DFT results

- Al5P2As3 (1 0 0) (space group I-4m2), slab thickness = 5.9 Å: WC conduction band minimum below the vacuum level 5.1 eV
- YCN (0 1 0) (space group C2/m), slab thickness = 7.4 Å: hybrid DFT (HSE06) conduction band minimum below the vacuum level 2.2 eV
- Al2GaP2As (0 1 0) (space group Imm2), slab thickness = 5.9 Å: RPBE+D3 conduction band minimum below the vacuum level 4.8 eV
- SnPtS2Se2 (space group Pm), two-dimensional structure, 2-layer-thick film: PBE+D3(BJ) (remark: doubtful) conduction band minimum below the vacuum level 4.4 eV
- Al2PAs (11-20) (space group P3m1), slab thickness = 11.8 Å: HSE06@PBE conduction band minimum below the vacuum level 3.6 eV
- Hf2Sn2S3Se5 (space group Cm), sheet, 1 layer: r2SCAN+D3(BJ) conduction band minimum below the vacuum level 5.1 eV
- GeSiO4 (1 0 0) (space group Cmmm), slab thickness = 15.3 Å: DFT (r2SCAN) conduction band minimum below the vacuum level 4.7 eV
- monoclinic sodium hydroxide (0 1 0) (space group P2_1/m), slab thickness = 5.1 Å: DFT (r2SCAN) conduction band minimum below the vacuum level 1.4 eV